DFT results

polar orthorhombic ZrO2 with Sn substituting for 6.25% of the cations, (111) film, -2% biaxial strain, one Zr30Sn2O64 SQS; r2SCAN+rVV10; effective coordination number of Sn: 6.7; mean bond length of Sn: 2.111 Å; effective coordination number of Zr: 6.8; mean bond length of Zr: 2.132 Å; effective coordination number of O: 3.4; mean bond length of O: 2.130 Å